Calculated properties

Q: What does r²SCAN+rVV10 give for tetragonal barium gadolinium oxide (Ba₂Gd₂O₅) [P4mm, #99]?
A: The largest local moment is 6.79 Bohr magnetons, the saturation magnetic polarisation Js is 0.00 T and the energy of the lowest non-ferromagnetic order relative to the ferromagnetic state is -2 meV per magnetic atom.

Task: estimate the r²SCAN+rVV10 result for rhombohedral lanthanum iridium tin antimonide (LaIr₄Sn₃Sb₉) [R3, #146].
Answer: formation energy ΔEcp relative to the most competing phases -18 meV per atom

Q: What does PBE0 give for a neutral O vacancy in Ca2HfTiO6 [P21/c]?
A: The change in net spin moment caused by a single vacancy is 0.00 Bohr magnetons.

Q: What does r2SCAN meta-GGA give for triclinic Ca₁₂Te₄O₂₅ [P1, #1]?
A: The volume is 13.9 Å^3/atom.

Q: What does r²SCAN+U give for Ba8GeMo7O32 [P2]?
A: The magnetic moment per atom is 0.04 μB per atom.

Task: estimate the r2SCAN meta-GGA result for tetragonal Fe₇Co₄Ga intermetallic [P4/mmm, #123] (remark: the magnetic order is undecided).
Answer: magnetic moment per atom 0.00 μB per atom

Q: What does HSE06 hybrid DFT give for Gd3Mg2AlSi2O12 [I41/acd]?
A: The calculated Eg^dir is 5.31 eV.

Q: What does r2SCAN meta-GGA give for tetragonal copper sulfide (Cu₃S₂) [P4̄2₁m, #113] (remark: the magnetic order is undecided)?
A: The largest local moment is 0.16 Bohr magnetons, the saturation magnetic polarisation Js is 0.10 T and the magnitude of the spin polarisation P at the Fermi energy is 40 %.

Task: estimate the r2SCAN meta-GGA result for rhombohedral LaY₁₂Zr₂MoO₂₄ [R3̄, #148].
Answer: magnetic moment per atom 0.07 μB per atom

Q: What does r²SCAN+rVV10 give for monoclinic platinum aluminum telluride (PtAlTe) [P2₁/c, #14]?
A: The magnetic moment per atom is 0.00 μB per atom.

Q: What does r²SCAN+U give for triclinic NaLiCa₂Mn₂V₄(PO₄)₆ [P1, #1]?
A: The ρ is 3.61 g/cm^3 and the formation energy ΔEcp relative to the most competing phases is 25 meV per atom.

Q: What does HSEsol give for LiMg15Ge16Sb31S [P1]?
A: The volume is 30.1 Å^3/atom.